DFT results

Crystal, Symmetry, experimental value, Method, Heat of formation [eV atom⁻¹]
TlAgThBr6, P-31c, -, r²SCAN+rVV10, -1.37
Ce2NiIr, P2_1/m, -, DFT-r2SCAN, -0.58
Ni5CrO4(BO3)2, Pmc2_1, -, r²SCAN+U, -1.81
CuIrTe4, C2/m, -, r²SCAN+rVV10, -0.17
VNi14Al, P4/mmm, -, DFT-r2SCAN, -0.14
PbBi6Te10, R-3m, formation enthalpy -333 kJ/mol (298 K), r²SCAN+rVV10, -0.30
Y2Rh4Cu2B, I4/mmm, -, DFT-r2SCAN, -0.68
Ca3MgAl8, R3m, -, DFT-r2SCAN, -0.27
Pt8Ga3Ge, Pm, -, DFT-r2SCAN, -0.52
La2Mg2Al15, R-3m, -, DFT-r2SCAN, -0.20
La2YSi2, P4/mbm, -, DFT-r2SCAN, -0.76
VMoNiIr, Pmmm, -, DFT-r2SCAN, -0.29
BaCuCrF7, C2, -, r²SCAN+U, -3.08
FrH2AsO4, Fdd2, -, DFT-r2SCAN, -1.45
CaMgAg, C2/m, -, DFT-r2SCAN, -0.24
CdZnO2, P2_1, -, DFT-r2SCAN, -1.35
Ni9RuAl2, P4/mmm, -, DFT-r2SCAN, -0.25
RaCoCm2S5, I4/mcm, -, DFT-r2SCAN, -1.91
CaLa6Mg2, C2/m, -, DFT-r2SCAN, -0.04
IrPtSi4, I4_1/amd, -, DFT-r2SCAN, -0.53
DyCoIn5, P4/mmm, -, DFT-r2SCAN, -0.31
Ce6PaO12, R-3, -, r²SCAN+U, -3.92
K2NaInBi2, Ibam, -, r²SCAN+rVV10, -0.52
La4InBi, C2/c, -, DFT-r2SCAN, -0.62
CuGa, C2/m, -, DFT-r2SCAN, -0.10
Ti2Mo3Si4, Pnma, -, DFT-r2SCAN, -0.61
LiBaPmSe3, P2_1/m, -, r²SCAN+rVV10, -2.09
PrRh3B2, P6/mmm, -, DFT-r2SCAN, -0.70
Ti4MnIr3, I4/mmm, -, DFT-r2SCAN, -0.78
KBa4Cl10, C2/m, -, r²SCAN+rVV10, -2.68
LaAl3Si, I4mm, -, DFT-r2SCAN, -0.40
Pb8O5(AsO4)2, C2/m, -, DFT-r2SCAN, -1.38